{"compound": "HfSn3S6Se2", "space_group": "P3m1", "method": "r2SCAN+D3(BJ)", "computed E_g [eV]": 0.72}
{"compound": "LiSeAsTe", "space_group": "Cm", "method": "HSE03", "computed E_g [eV]": 0.20}